Computed values

We ran r2SCAN+rVV10 on a C2 Ti1 W1(11-20) slab [R-3m, rhombohedral] (4.5-Å-thick slab) and found that its electronic density of states near the Fermi level (within about 0.2 eV) is 0.431 states/eV per atom.
We ran WC on a rock-salt NbC(001) slab (11.1-Å-thick slab) and found that its electronic density of states near the Fermi level (within about 0.2 eV) is 0.358 states/eV per atom.
When a sheet of ZrSSe [P3m1] (1 layer) is calculated with LDA (remark: doubtful), the ionisation energy is 6.01 eV.
We ran PW91 on Pt3SiGe [Cmcm] (remark: doubtful: it includes the strain energy of another functional's geometry) and found that its formation enthalpy is -0.53 eV atom⁻¹.
When the (001) surface of high-temperature clinoenstatite (MgSiO3) [C2/c] (9.8 Å film) is calculated with GGA-PBEsol, the average distance from each atom to its closest neighbor is 1.687 Å, the slab thickness d between the centres of the outermost atoms is 8.358 Å and the minimum atomic pair distance r_min is 1.558 Å.
We ran GGA-PBE on the (010) surface of Li4Cl3Br [C2/m] (7.3 Å film) and found that its ionisation energy is 6.73 eV.
When a neutral O interstitial in L12 NiPt3 [Pm-3m] (32-atom cell) is calculated with GGA-PBEsol (remark: doubtful), the M_tot per cell is 8.339 Bohr magnetons.
We ran GGA-PBEsol on Nb substituting for W in WO3 [Pmmn] (under -1% of biaxial strain in the (100) plane, 1 in 8) (remark: doubtful) and found that its energy of substitution is 0.27 eV.
When the (11-20) surface of LaAgO2 [R-3m] (3.8 Å film) is calculated with HSE06@PBE, the ionisation energy is 5.58 eV.
We ran GGA-PBE on Zn on a lattice site (ZnAl) in Al (1 of 27 replaced) (remark: doubtful: it includes the strain energy of another functional's geometry) and found that its energy of substitution is 0.02 eV.
When Ge1 Sn1 [P63mc, hexagonal] is calculated with GGA-PBEsol, the volume is 28.5 Å³/atom.
We ran r2SCAN+rVV10 on a neutral native Mn interstitial (Mn_{i}) in Mn1 Te1 [P63/mmc, hexagonal] (32 atoms/cell) (remark: not the ground state) and found that its electronic density of states near the Fermi level (within about 0.4 eV) is 0.551 states/eV per atom, its electron spin polarization in an energy window around E_F is 1.22 %, its M_tot per cell is 68.44 Bohr magnetons and its max. atomic spin moment m_s is 4.011 Bohr magnetons.